Calculations on the etch step NF3(g) → F (on 1 In) + NF2 (on 1 As) (NF3 breaking its N-F bond) on adsorbate-free In₀.₅Ga₀.₅As(110) (A_cell = 1.46 nm²) with r²SCAN+rVV10 (remark: the alloy is an ordered stand-in; charges from the smooth valence density) yield a q_Bader(reacting In) at the TS of 0.85 e, a q_Bader(reacting N) at the TS of 0.83 e and a q_Bader(reacting F) at the TS of -0.43 e.